First-principles data

We ran TM on a (110) film of Fr2Se (about 15 Å thick, with K for the outermost Fr) and found that its calculated lowest direct bandgap is 1.269 eV.

We ran r2SCAN on monoclinic BaAuSbTe3 (space group P21/m, #11) and found that its calculated lowest direct bandgap is 0.514 eV.

We ran r2SCAN on RhSb2 (space group P21/c) (remark: doubtful: the gap is so narrow that the bands may be crossed or inverted) and found that its calculated lowest direct bandgap is 0.184 eV.

We ran HSE06 on tetragonal Pb4SnSSe4 (space group I4/m, #87) and found that its calculated lowest direct bandgap is 0.541 eV.

When a nanosheet of orthorhombic ScOCl (space group Pmmn, #59) (2 ML) is calculated with HSE06+D3, the calculated lowest direct bandgap is 6.054 eV.

When the (110) orthorhombic ordered CdSe0.5Te0.5 surface (space group Pmc21, #26) (11.5 Å slab) is calculated with HSE12s+SOC, the calculated lowest direct bandgap is 1.889 eV.

When a (10-10) film of BaO (about 8 Å thick) is calculated with HSE06, the calculated lowest direct bandgap is 2.730 eV.

When triclinic NbSe2Cl2 (space group P-1, #2) is calculated with HSE12s, the calculated lowest direct bandgap is 2.005 eV.

We ran r2SCAN on the (010) surface of Al2B2N3As (space group Cm) (5.3 Å film) and found that its calculated lowest direct bandgap is 2.162 eV.

We ran optB88-vdW on the (001) orthorhombic CaO2 surface (space group Immm, #71) (6.8 Å slab) and found that its calculated lowest direct bandgap is 1.786 eV.

We ran HSEsol on rhombohedral Ca4MgTe5 (space group R-3m, #166) and found that its calculated lowest direct bandgap is 3.134 eV.

We ran OFR2 on orthorhombic Cs2CaSe2 (space group Ibam, #72) and found that its calculated lowest direct bandgap is 2.676 eV.

When trigonal LaPtSbO6 (space group P312, #149) is calculated with vdW-DF2, the calculated lowest direct bandgap is 2.615 eV.

We ran HSE06 on trigonal Pb2SnSTe2 (space group P-3m1, #164) and found that its calculated lowest direct bandgap is 0.689 eV.

When HfRu2Ge (space group Fm-3m) is calculated with HSE06, the calculated lowest direct bandgap is 0.575 eV.

We ran HISS on monoclinic ordered Cd0.6Zn0.4S (space group C2, #5) and found that its calculated lowest direct bandgap is 2.941 eV.